{"formula": "single Co adatom on the Ru(0001) surface whose outermost layer is one-quarter Ge", "xc": "PBEsol", "remark": "the added element's arrangement is assumed", "nearest-neighbour distance to Ru at the preferred adsorption site [angstrom]": 2.32, "height above the topmost atom of the clean surface at the most stable adsorption site [angstrom]": 1.52, "Bader charge at the most stable site [e]": 0.10, "adatom local spin magnetic moment, magnitude, by Hirshfeld analysis at the energetically most favourable site [μ_B]": 1.65}